Simulation summary

Calculations on monoclinic Cr3F7 in P21/m, no. 11 with r²SCAN+U yield a max. atomic moment of 2.92 μ_B, a saturation magnetization of 0.00 T and an energy gain of the FM state over the most stable alternative spin configuration of -61 meV per magnetic atom.